crystal & system & functional & remark & 0 K bond dissociation energy [eV] \\
\hline
the gas-phase dissociation ZnH(OMe) → Zn(OMe) + H & - & CCSD(T)//ωB97X-D3(BJ) & not checked against measurements & 3.47 \\
gas-phase dissociation ZnEt(nPr) → Zn(nPr) + C2H5 & - & CCSD(T)//ωB97X-D3(BJ) & not checked against measurements & 2.92 \\
dissociation of CH$_3$Br into CH$_2$Br and H in the gas phase & - & ωB97M-V//ωB97X-D3(BJ) & not checked against measurements & 4.26 \\
gas-phase dissociation Si(vinyl)F → SiF + C2H3 & - & ωB97M-V//ωB97X-D3(BJ) & not checked against measurements & 3.72 \\
dissociation of ReO$_3$F into ReO$_3$ and F in the gas phase & - & PBE0-D3(BJ)//ωB97X-D3(BJ) & not checked against measurements & 5.38 \\
the gas-phase dissociation SiF(NH2)3 → SiF(NH2)2 + NH2 & - & B2GP-PLYP-D3(BJ)//ωB97X-D3(BJ) & not checked against measurements & 4.84 \\
the gas-phase dissociation GeH(CF3) → GeH + CF3 & - & CCSD(T)//ωB97X-D3(BJ) & not checked against measurements & 2.70 \\
dissociation of CHI$_3$ into CI$_3$ and H in the gas phase & - & r²SCAN-D4//ωB97X-D3(BJ) & not checked against measurements & 3.63 \\
the gas-phase dissociation SiF2(OSiH3) → SiF(OSiH3) + F & - & B2GP-PLYP-D3(BJ)//ωB97X-D3(BJ) & not checked against measurements & 4.58 \\
the gas-phase dissociation AlH2(NH2) → AlH2 + NH2 & - & CCSD(T)//ωB97X-D3(BJ) & not checked against measurements & 4.68 \\
gas-phase dissociation GeMe3(CH2Ph) → GeMe3 + CH2Ph & - & PBE0-D3(BJ)//ωB97X-D3(BJ) & not checked against measurements & 2.87 \\
the gas-phase dissociation WFCl4 → WFCl3 + Cl & - & ωB97M-V//ωB97X-D3(BJ) & not checked against measurements & 2.96 \\
the gas-phase dissociation acac → CH3C(O)CHCO + CH3 & parent molecule: the neutral radical of the acetylacetonato ligand & PBE0-D3(BJ)//ωB97X-D3(BJ) & not checked against measurements & 1.29 \\
gas-phase dissociation BMe2(NHMe) → BMe2 + NHMe & - & r²SCAN-D4//ωB97X-D3(BJ) & not checked against measurements & 5.21 \\
gas-phase dissociation Se2 → Se + Se & parent molecule: diselenium & ωB97M-V//ωB97X-D3(BJ) & not checked against measurements & 3.15 \\
the gas-phase dissociation (CH2SiH3)2 → SiH3CHCH2SiH3 + H & parent molecule: 1,4-disilabutane & B2GP-PLYP-D3(BJ)//ωB97X-D3(BJ) & not checked against measurements & 3.93 \\